| formula | space group | system | theory | remark | result | measured |
|---|---|---|---|---|---|---|
| CaMn2O5 | Pmmn | +3% uniaxial strain along [001] | SevenNet-0 (machine-learned potential) | - | energy relative to the unstrained structure 2.819 meV/atom; σ_uniaxial (tensile > 0) 2.470 GPa | - |
| PbZrO3 | R-3 | - | TM | - | calculated band gap E_g 2.85 eV | - |
| Fe8V3Mg | R3m | using the MgTa3Fe8 cell parameters | GGA-PBEsol | doubtful | DOS within ~0.4 eV of E_F 1.143 states/eV per atom; spin polarization near E_F -13.35 %; largest single-site spin moment (m_max) 1.879 Bohr magnetons | - |
| PdNiMg2O6 | R3 | - | r²SCAN | - | cell volume per atom 9.9 Å³/atom | - |
| ZnTe | P6422 | - | r²SCAN | - | elastic stiffness constant C33 97.86 GPa; elastic stiffness constant C44 32.15 GPa; Poisson's ratio (Voigt–Reuss–Hill average) 0.261; isotropic aggregate V_P 3.914 km s⁻¹; aggregate shear-wave velocity V_S 2.225 km s⁻¹; Θ_D (elastic) 249.5 K | ZnTe (F-43m): Poisson's ratio = 0.31, longitudinal speed of sound = 3.8 km/s (298 K); ZnTe (zincblende, F-43m): Debye temperature = 223 K (from elastic constants, low-temperature limit) |
| TiAu4 | C2/m | - | PET-MAD-S 1.6 (machine-learned potential) | - | ΔE relative to I4/m 52.97 meV/atom | - |
| LiB3S5 | P1 | - | rSCAN | - | calculated band gap E_g 2.64 eV | - |
| Bi2AgPd9 | P4/mmm | at a pressure of 2 GPa | vdW-DF-C09 | - | DOS within ~0.4 eV of E_F 0.646 states/eV per atom | - |
| CrS | P6_3/mmc | - | LDA | not the ground state; doubtful: it relaxed to a cell whose proportions differ from the given one's by over 8% | ΔE_f -0.58 eV/atom | CrS (phase not stated): formation enthalpy = -150.5 kJ/mol (298.15 K) |
| Sn3SSe3Te2 | P3m1 | - | rev-vdW-DF2 | - | ΔE_f -0.25 eV/atom | - |
| PbZn3SSe3 | P3m1 | on the lattice of PbCd3SSe3 | HSE | - | calculated band gap E_g 1.74 eV | - |
| SnGeSc4Se8 | R3m | - | MACE-MPA-0 (machine-learned potential) | - | cell volume per atom 27.0 Å³/atom | - |